{"formula": "silver zirconium chloride (Ag2ZrCl6)", "sg": "R-3, No. 148", "xc": "r²SCAN+D3(BJ)", "lowest zone-center optical phonon frequency (negative if imaginary) [cm-1]": 31.05}
{"formula": "Te2Se", "sg": "P63mc", "case": "+1% uniaxial strain along [1-100]", "xc": "rVV10", "lowest zone-center optical phonon frequency (negative if imaginary) [cm-1]": 22.48}
{"formula": "V-Rh compound VRh", "sg": "P2/m, No. 10", "xc": "HISS", "lowest zone-center optical phonon frequency (negative if imaginary) [cm-1]": 129.6}
{"formula": "CuAlSe2 (copper aluminium diselenide)", "sg": "P6_3/mmc, No. 194", "xc": "PBEsol", "lowest zone-center optical phonon frequency (negative if imaginary) [cm-1]": 10.64}
{"formula": "GeS (germanium monosulfide)", "sg": "P3m1, No. 156", "case": "+2% biaxial strain in the (0001) plane, other dimensions held", "xc": "rev-vdW-DF2", "lowest zone-center optical phonon frequency (negative if imaginary) [cm-1]": 218.7}
{"formula": "Ga2Te5 (digallium pentatelluride)", "sg": "I4/m, No. 87", "xc": "PBEsol", "lowest zone-center optical phonon frequency (negative if imaginary) [cm-1]": 60.08}
{"formula": "CdZn5Se3Te3", "sg": "P3m1, No. 156", "xc": "PBEsol", "lowest zone-center optical phonon frequency (negative if imaginary) [cm-1]": 23.18, "mean phonon thermal conductivity κph at a temperature of 300 K [W/m·K]": 3.873, "lattice thermal conductivity perpendicular to the c axis at room temperature [W/m·K]": 4.646, "Tr(κL)/3 at room temperature with zero isotopic mass variance [W/m·K]": 3.978}
{"formula": "Ga4AsSb3", "sg": "I-42m, No. 121", "xc": "LDA", "lowest zone-center optical phonon frequency (negative if imaginary) [cm-1]": 59.44}
{"formula": "lithium ruthenium silicide (LiRu2Si)", "sg": "Fm-3m, No. 225", "case": "on the lattice of LiCo2Si", "xc": "r2SCAN", "lowest zone-center optical phonon frequency (negative if imaginary) [cm-1]": 274.2}
{"formula": "ScAsO4 (scandium arsenate)", "sg": "Cmmm, No. 65", "xc": "PET-OMAD-S (machine-learned potential)", "lowest zone-center optical phonon frequency (negative if imaginary) [cm-1]": 121.7, "mean phonon thermal conductivity κph at a temperature of 300 K [W/m·K]": 24.03, "Tr(κL)/3 at room temperature with zero isotopic mass variance [W/m·K]": 24.06}
{"formula": "Se2F", "sg": "C2/m, No. 12", "xc": "r²SCAN+D3(BJ)", "lowest zone-center optical phonon frequency (negative if imaginary) [cm-1]": 31.77}
{"formula": "In3AlSb3As", "sg": "Pmm2, No. 25", "xc": "r2SCAN", "lowest zone-center optical phonon frequency (negative if imaginary) [cm-1]": 36.89}
{"formula": "RhP (rhodium monophosphide)", "sg": "P6_3/mmc, No. 194", "xc": "HSE06", "lowest zone-center optical phonon frequency (negative if imaginary) [cm-1]": 44.29}
{"formula": "cesium lutetium oxide (CsLuO2)", "sg": "P6_3/mmc, No. 194", "case": "on the lattice of RbLuO2", "xc": "PBEsol", "lowest zone-center optical phonon frequency (negative if imaginary) [cm-1]": 43.84}
{"formula": "titanium cobalt phosphide (Ti4CoP)", "sg": "I422, No. 97", "xc": "PET-OMat-S (machine-learned potential)", "lowest zone-center optical phonon frequency (negative if imaginary) [cm-1]": 92.37}
{"formula": "Sr-Ag-Hg compound Sr2AgHg", "sg": "Amm2, No. 38", "xc": "HSE06", "lowest zone-center optical phonon frequency (negative if imaginary) [cm-1]": 58.72}